## C$_{14}$H$_{24}$Si$_{2}$ (C2/m)
MVS results
remark: doubtful
harmonic mean of the directional hole effective masses: 3.078 mₑ

## Sc2VPO8 (I-4m2), at 1.5 GPa
vdW-DF3-opt2 results
harmonic mean of the directional hole effective masses: 4.952 mₑ

## C20H14S2 (P21/c), at 3 GPa
rVV10 results
harmonic mean of the directional hole effective masses: 1.513 mₑ

## ScInS$_{2}$ (R3m)
optB86b-vdW results
remark: doubtful: the gap is so narrow that the bands may be inverted
harmonic mean of the directional hole effective masses: 0.311 mₑ

## Sr$_{3}$HfSnO$_{7}$ (I4mm)
revTPSS results
harmonic mean of the directional hole effective masses: 1.323 mₑ

## Y2SSe2 (C2/m)
TASK results
harmonic mean of the directional hole effective masses: 0.704 mₑ

## K$_{2}$MnCl$_{4}$Br$_{2}$ (I4/mmm)
DFT (LDA) results
remark: doubtful
harmonic mean of the directional hole effective masses: 1.160 mₑ

## MgSc$_{2}$SiSe$_{6}$ (R$\bar{3}$)
DFT (r2SCAN) results
harmonic mean of the directional hole effective masses: 0.256 mₑ

## AgNCO (R3m), on the lattice of NaNCO
DFT (PBEsol) results
harmonic mean of the directional hole effective masses: 1.181 mₑ

## Sr$_{2}$AgO$_{2}$Br (R$\bar{3}$m)
DFT (r2SCAN) results
remark: doubtful
harmonic mean of the directional hole effective masses: 5.735 mₑ

## CdSnP$_{2}$ (cadmium tin diphosphide) (P$\bar{4}$m2)
DFT (r2SCAN) results
harmonic mean of the directional hole effective masses: 0.106 mₑ
median of the optical transition energies: 3.924 eV

## ZnHgV$_{2}$O$_{7}$ (C2/m), ordering with C2 symmetry, 67% of pairs unlike
DFT (PBEsol) results
harmonic mean of the directional hole effective masses: 2.038 mₑ
median of the optical transition energies: 5.100 eV
E$_{rel}$ (reference: C2 ordering, 100% unlike pairs): 1.330 meV per atom

## In$_{3}$Y$_{4}$BN$_{8}$ (P3m1), at 5 GPa
hybrid DFT (HSE06) results
remark: doubtful
harmonic mean of the directional hole effective masses: 0.488 mₑ

## ordered W$_{0.75}$Mo$_{0.25}$O$_{3}$ (Pmm2), -0.5% (010) biaxial strain
DFT (r2SCAN) results
remark: doubtful
harmonic mean of the directional hole effective masses: 1.604 mₑ

## ordered Ge$_{1.5}$Si$_{1.5}$N$_{4}$ (C2)
TASK results
remark: doubtful
harmonic mean of the directional hole effective masses: 1.461 mₑ

## 4H-zinc(II) sulfide, sheared by +5.4% between the [0001] and [1$\bar{1}$00] axes
GLLB-SC results
harmonic mean of the directional hole effective masses: 0.491 mₑ
measured: unstrained ZnS (phase not stated): hole mass 0.59 m_e